First-principles data

## diamond cubic elemental silicon in Fd-3m, single vacancy (V_Si), at the allowed chemical potentials that minimize its formation energy
r2SCAN with HSE06 band edges results
remark: In silicon so small a cell misses the pairing of the vacancy's bonds, so +1 comes out stable, which it isn't, and in r2SCAN the levels were 0.4 eV off
formation energy with Fermi level in mid gap: 4.10 eV